Calculated properties

As₂Sb₂SeTe₂S₃, 2D sheet; DFT-PBEsol (remark: doubtful: the cell and its end members may not have kept one structure); mixing energy relative to isostructural As₂Sb₂SeTe₅ and As₂Sb₂SeS₅ sheets: 44.95 meV/atom